Within r²SCAN+rVV10, Sb3Se4 (space group C2/m, monoclinic) is found to have a calculated energy band gap of 0.00 eV.
Ba3Ni2O6 (space group I4/mmm, tetragonal) was studied in r2SCAN meta-GGA, where its B_0 equals 104 GPa.
Within r2SCAN meta-GGA, NbW2B4 (space group Immm) is found to have a net magnetization of 0.00 μB/atom.
A (130)-oriented surface of In2Te2S (space group Imm2, orthorhombic) was studied in r2SCAN meta-GGA, where its surface energy σ equals 0.30 J m⁻².
The (10-1) surface of NbW2Mo8 (space group C2/m) was studied in r2SCAN meta-GGA, where its work function Φ equals 4.26 eV.
Within r²SCAN+U, MgNi4O8 (space group R-3m, rhombohedral) is found to have a ΔH_f of -1.19 eV atom⁻¹.
Within r2SCAN meta-GGA, Rb2SiS3 (space group C2/m, monoclinic) is found to have a lattice thermal conductivity κ_a at room temperature from r2SCAN BTE calculations of 0.61 W/m-K, a lattice contribution to the thermal conductivity along b at room temperature (Boltzmann transport, r2SCAN meta-GGA) of 0.75 W/m-K, a c-axis lattice thermal conductivity at room temperature from the Boltzmann transport equation with r2SCAN of 0.54 W/m-K, a phonon mean free path at 50% cumulative lattice thermal conductivity at room temperature (BTE, r2SCAN) of 8.1 nm, a r2SCAN-BTE orientationally averaged lattice thermal conductivity at room temperature in the isotopically pure limit of 0.65 W/m-K and a proportion of heat-carrying phonon scattering due to four-phonon interactions in an r2SCAN BTE calculation at room temperature of 24.1 %.
Within r²SCAN+rVV10, a (121)-oriented surface of Cd4BeTe5 (space group I-4, tetragonal) is found to have a surface energy σ of 0.52 J m⁻².
CeSc3(BO3)4 (space group R32) was studied in Boltzmann equation in r²SCAN, where its wave-like tunneling fraction of the lattice thermal conductivity at room temperature calculated with r2SCAN equals 29.42 % and its mode-averaged phonon linewidth normalized by frequency at room temperature with the r2SCAN meta-GGA equals 3.6 %.
Within rev-vdW-DF2, Th2AsN2 (space group P-3m1, trigonal) is found to have a volume of 20.5 Å3/atom.
Within phonons alone in r²SCAN, at 300 K, Zr2InC MAX phase is found to have a r2SCAN electron mean free path at room temperature, including any spin-orbit correction of 14.1 nm and a resistivity due to electron-phonon scattering at room temperature of 15.22 μΩ cm.
Within r2SCAN meta-GGA, cubic zirconium oxide sulfide is found to have a shear modulus of 58 GPa and an elastic modulus (E) of 154 GPa.